Crystal & System & Method & Remark & Result \\
\hline
polar orthorhombic (Pca21) ZrO2 with V on 6.25% of the cation sites and N on 3.12% of the anion sites & stress-free, one quasi-random Zr30V2O62N2 cell, lowest unconstrained path found for polarization reversal in 32 formula units & DFT-r2SCAN & not checked against measurements & polarization switching barrier 18.1 meV per formula unit \\
Hf0.5Zr0.5O2 (polar orthorhombic Pca2₁) doped with Sr on 3.12% of the cation sublattice and charge-balanced by vacancies on 1.56% of O sites & Zr16Hf15SrO63 SQS (one configuration), (001) film strained biaxially by -3%, collective polarization reversal with role reversal of polar and spacer layers & HSE06 on r2SCAN+rVV10 geometries & not checked against measurements & polarization switching barrier 62.9 meV per formula unit \\
Si-doped polar orthorhombic Hf0.25Zr0.75O2 (Pca2₁) with Si on 3.12% of cation sites & stress-free, one Zr24Hf7SiO64 SQS, most favourable unconstrained ferroelectric reversal path identified in a cell of 32 f.u. & HSE06 on r2SCAN+rVV10 geometries & not checked against measurements & polarization switching barrier 5.6 meV per formula unit \\
wurtzite-structure GaN containing 4.17 at.% calcium and 4.17 at.% tin relative to total cations & zero stress, single Ga44Ca2Sn2N48 SQS, homogeneous polarization switching via the nonpolar h-BN-like phase & r2SCAN+rVV10 & not checked against measurements & polarization switching barrier 441.1 meV per formula unit; energy offset of the reversed-polarization state from the starting state, without dopant migration 2.0 meV per formula unit; spontaneous polarization Ps (half the switched charge along c) 130.4 μC/cm2 \\
wurtzite ZnO with Li on 25% of the cation sites and In on 25% of the cation sites & stress-free, one quasi-random Zn24Li12In12O48 cell, uniform polarization reversal through the layered hexagonal structure & DFT-PBEsol & not checked against measurements & polarization switching barrier 46.3 meV per formula unit; energy offset of the reversed-polarization state from the starting state, without dopant migration 3.8 meV per formula unit; spontaneous polarization Ps (half the switched charge along c) 71.2 μC/cm2 \\
wurtzite-structure GaN containing 8.33 at.% calcium and 8.33 at.% hafnium relative to total cations & (0001) layer, 0% biaxial strain, one quasi-random Ga40Ca4Hf4N48 structure, lowest polarization-inversion path found with no constraint on the path, 48 formula units & r2SCAN+rVV10 & not checked against measurements & polarization switching barrier 94.8 meV per formula unit \\
Ba/Mo co-substituted Pca2₁ HfO2 (Ba on 6.25% of cation sites, Mo on 6.25% of cation sites) & fully relaxed, one Hf28Ba2Mo2O64 SQS, uniform shift-across (SA) switching path through Pbcm, O passing through the cation planes & DFT (LDA) & not checked against measurements & polarization switching barrier 124.3 meV per formula unit; energy offset of the reversed-polarization state from the starting state, without dopant migration 4.0 meV per formula unit; spontaneous polarization Ps (half the switched charge along c) 68.4 μC/cm2 \\
polar o-phase ZrO2 (Pca21, No. 29) with S at an anion-site fraction of 1.56% & mechanically free, Zr32O63S cell, homogeneous polarization reversal along the pathway through the tetragonal polymorph & HSE06 on r2SCAN+rVV10 geometries & not checked against measurements; probably an upper bound & polarization switching barrier 50.7 meV per formula unit \\
HfO2 (polar orthorhombic Pca2₁) doped with Ho on 6.25% of the cation sublattice and charge-balanced by vacancies on 1.56% of O sites & fully relaxed, one Hf30Ho2O63 SQS, uniform shift-across (SA) switching path through Pbcm, O passing through the cation planes & DFT (LDA) & not checked against measurements & polarization switching barrier 161.9 meV per formula unit; energy offset of the reversed-polarization state from the starting state, without dopant migration 2.8 meV per formula unit; spontaneous polarization Ps (half the switched charge along c) 66.8 μC/cm2 \\
wurtzite-type AlN containing Si at 6.25% of cation sites and charge-balancing cation vacancies at 2.08% of cation sites & Al44Si3N48 SQS (one configuration), (0001) film strained biaxially by 0%, homogeneous +P to -P or reverse switching through the layered hexagonal structure & DFT (LDA) & not checked against measurements & polarization switching barrier 376.9 meV per formula unit; energy offset of the reversed-polarization state from the starting state, without dopant migration -0.2 meV per formula unit; spontaneous polarization Ps (half the switched charge along c) 137.7 μC/cm2 \\
Ti-doped polar orthorhombic HfO2 (Pca2₁) with Ti on 12.5% of cation sites & (111) film with εxx = εyy = -2% in the film plane, one Hf28Ti4O64 SQS supercell, homogeneous reversal via space group Pbcm, O atoms traversing the cation planes & DFT (LDA) & not checked against measurements & polarization switching barrier 116.1 meV per formula unit; energy offset of the reversed-polarization state from the starting state, without dopant migration -3.1 meV per formula unit; spontaneous polarization Ps (half the switched charge along c) 65.5 μC/cm2 \\
wurtzite AlN with Be on 25% of the cation sites and Sn on 25% of the cation sites & stress-free, one quasi-random Al24Be12Sn12N48 cell, uniform polarization reversal through the layered hexagonal structure & DFT-r2SCAN & not checked against measurements & polarization switching barrier 303.5 meV per formula unit; energy offset of the reversed-polarization state from the starting state, without dopant migration 8.1 meV per formula unit; spontaneous polarization Ps (half the switched charge along c) 131.5 μC/cm2 \\